First-principles data

MS-B86bl predicts that W₅Cr in C2/m (remark: doubtful: it includes the strain energy of another functional's geometry) has a formation energy of 0.06 eV/atom. hybrid DFT (HSE06) predicts that the (1 0 0) surface plane of MgNiP in P4/nmm (11.3 Å thick) has a theoretical band gap of 0.00 eV. DFT (PBEsol) predicts that LiVSi₂O₆ in C2/c has a total magnetic moment per atom of 0.20 μ_B/atom. TASK gives the (0 1 0) surface plane of ordered Ga₀.₅Al₀.₅N in Pna2₁ (6.3 Å thick) an electron affinity χ of 2.10 eV. DFT (PBEsol) predicts that the neutral Pd self-interstitial (Pdᵢ) in PdZrF₆ in R3̄ (simulation box of 32 atoms) has a maximum host-atom displacement of 0.913 angstrom. DFT (PBEsol) gives Cu₄Cd₂TiSnSe₄Te₄ in Amm2 a volume per atom of 26.0 Å³ per atom. PET-OMAD-S (machine-learned potential) gives the (1 0 1) surface plane of tetragonal pentavanadium trisilicide (6.3 Å thick) a specific surface energy of 2.54 J/m2. MS1 predicts that IrPd₂AgO₆ in R3 has a formation energy of -0.40 eV/atom. DFT (r2SCAN) gives the (10-10) surface of IrPt2 in P-3m1 (16.7 Å film) a density of states within about 0.2 eV of the Fermi energy of 1.375 states/eV per atom. r2SCAN+rVV10 gives Ni-site Co (Co_Ni) in MgNi₂P₂ in I4/mmm (1/10 substitution) a substitutional energy of 0.19 eV. DFT (r2SCAN) gives the (100) surface of BaIrRhSi2 in I-4m2 (4.1 Å film) an average nearest-neighbor distance of 2.482 angstrom, a vertical distance between the film's topmost and bottommost nuclei of 3.536 angstrom and a minimum distance between any two atoms of 2.240 angstrom. MS1 predicts that the (1 0 0) surface plane of AuIn₆Bi₂ in P2/m (13.4 Å thick) has an electron work function of 4.09 eV.